Formula  System  Functional  Remark  Result
bare W(110)  reaction HfCpCl3 → Hf(C5H5)Cl2* + Cl* (HfCpCl3 = trichloro(cyclopentadienyl)hafnium) at a full inhibitor layer of acetic acid (bound by AcOH → C2H3O2* + ½ H2; 7.4 per nm²), 1.48 nm² cell, gas at 10 Pa  transition-state theory on r2SCAN+rVV10  not checked against measurements; the inhibitors move aside, over an unknown barrier; the product can fall back, so it assumes a further step that takes 1 s; with estimated vibrations  log10(r_net / s⁻¹) per site at 150 °C, competing reactions neglected -28.5; log10(r_net / s⁻¹) per site at 250 °C, competing reactions neglected -25.9; log10(r_net / s⁻¹) per site at 350 °C, competing reactions neglected -24.1
clean copper (111) surface  reaction Ru(EtCp)2 → C14H17Ru* + H* (by C-H scission; Ru(EtCp)2 = bis(ethylcyclopentadienyl)ruthenium) at a full inhibitor layer of butanethiol (bound by BuSH → C4H9S* + ½ H2; 6.1 per nm²), 1.48 nm² cell, gas at 10 Pa  transition-state theory on r2SCAN+rVV10  not checked against measurements; a surface atom is drawn up, over an unknown barrier; from a constrained structure, not a true saddle; the final products' energy is unknown; with estimated vibrations  log10(r_net / s⁻¹) per site at 150 °C, competing reactions neglected -35.2; log10(r_net / s⁻¹) per site at 250 °C, competing reactions neglected -28.6; log10(r_net / s⁻¹) per site at 350 °C, competing reactions neglected -24.0
clean ruthenium (0001) surface  reaction [C4H9S]* + Hf(OiPr)4 → OiPr* + [C4H9S]Hf(OiPr)3 (Hf(OiPr)4 = tetraisopropoxohafnium) at a full inhibitor layer of butanethiol (bound by BuSH → C4H9S* + ½ H2; 5.7 per nm²), 1.57 nm² cell, gas at 10 Pa  transition-state theory on r2SCAN+rVV10  not checked against measurements; a structure isn't fully relaxed; a surface atom is drawn up, over an unknown barrier; an inhibitor lifts off the surface, over an unknown barrier; from a constrained structure, not a true saddle; the final products' energy is unknown; with estimated vibrations  log10(r_net / s⁻¹) per site at 150 °C, competing reactions neglected -76.9; log10(r_net / s⁻¹) per site at 250 °C, competing reactions neglected -63.1; log10(r_net / s⁻¹) per site at 350 °C, competing reactions neglected -53.7
a-Si3N4 slab terminated by NH2 (4.3 nm⁻²) and NH (4.3 nm⁻²)  reaction [C5H7O2]* + RuO4 → [C5H7O2]O2RuO2* at a full inhibitor layer of acetylacetone (enol) (bound by Hacac + NH2* → C5H7O2* + NH3; 3.4 per nm²), 1.16 nm² cell, gas at 10 Pa  transition-state theory on rev-vdW-DF2//r2SCAN+rVV10  not checked against measurements; its edge-sharing tetrahedra may be unusually reactive; one patch of a glass that a learned potential made; the product can fall back, so it assumes a further step that takes 1 s; the slab has a lower form; with estimated vibrations  log10(r_net / s⁻¹) per site at 150 °C, competing reactions neglected 2.1; log10(r_net / s⁻¹) per site at 250 °C, competing reactions neglected 1.3; log10(r_net / s⁻¹) per site at 350 °C, competing reactions neglected -0.8
clean (100)-oriented TiN surface  reaction [C4H7O]* + MoOCl4 → Cl* + [C4H7O]MoOCl3* at a full inhibitor layer of butanal (bound by butanal → C4H7O* + ½ H2; 5.6 per nm²), 1.78 nm² cell, gas at 10 Pa  transition-state theory on optB88-vdW//r2SCAN+rVV10  not checked against measurements; each molecule is taken to wait as the bound ion; no saddle was found; the adsorbed precursor is ionized, so this holds only at about one per cell; the product can fall back, so it assumes a further step that takes 1 s; the products lie above the transition state; with estimated vibrations  log10(r_net / s⁻¹) per site at 250 °C, competing reactions neglected -10.2; log10(r_net / s⁻¹) per site at 400 °C, competing reactions neglected -9.3; log10(r_net / s⁻¹) per site at 550 °C, competing reactions neglected -10.3
bare WC(0001), ending in W  reaction Ru(EtCp)2 → C14H17Ru* + H* (by C-H scission; Ru(EtCp)2 = bis(ethylcyclopentadienyl)ruthenium) at a full inhibitor layer of aniline (bound by aniline → C6H6N* + ½ H2; 3.4 per nm²), less one molecule per cell,, 0.88 nm² cell, gas at 10 Pa  transition-state theory on r2SCAN+rVV10  not checked against measurements; assumes that the H is carried off; crowded by its periodic images; with estimated vibrations  log10(r_net / s⁻¹) per site at 150 °C, competing reactions neglected 4.2; log10(r_net / s⁻¹) per site at 250 °C, competing reactions neglected 4.1; log10(r_net / s⁻¹) per site at 350 °C, competing reactions neglected 4.1
clean cobalt (0001) surface  reaction MoO2Cl2 → MoO2Cl* + Cl* at a full inhibitor layer of aniline (bound by aniline → C6H6N* + ½ H2; 2.0 per nm²), 1.47 nm² cell, gas at 10 Pa  transition-state theory on rev-vdW-DF2//r2SCAN+rVV10  not checked against measurements; a higher saddle may lie on the way; from a constrained structure, not a true saddle; the inhibitors move aside, over an unknown barrier; the product can fall back, so it assumes a further step that takes 1 s; with estimated vibrations  log10(r_net / s⁻¹) per site at 250 °C, competing reactions neglected 4.2; log10(r_net / s⁻¹) per site at 400 °C, competing reactions neglected 3.9; log10(r_net / s⁻¹) per site at 550 °C, competing reactions neglected 1.0
amorphous SiO2 film surface with an areal OH density of 4.1/nm²  reaction O-H* + Mo(PhEt)2 → O-Mo(PhEt)(PhEt·H)* (Mo(PhEt)2 = bis(ethylbenzene)molybdenum) at a full inhibitor layer of bis(dimethylamino)dimethylsilane (bound by SiMe2(NMe2)2 + H* → SiC4H12N* + C2H7N; 2.1 per nm²), less one molecule per cell,, 1.45 nm² cell, gas at 10 Pa  transition-state theory on HSE06-D3(BJ)//r2SCAN+rVV10  not checked against measurements; a lower path may exist; a spectator ligand has slipped on or left its metal; an unconfirmed saddle; one patch of a glass that a learned potential made; the reference layer relaxed to a lower form; the slab has a lower form; with estimated vibrations  log10(r_net / s⁻¹) per site at 150 °C, competing reactions neglected -23.7; log10(r_net / s⁻¹) per site at 250 °C, competing reactions neglected -19.5; log10(r_net / s⁻¹) per site at 350 °C, competing reactions neglected -16.8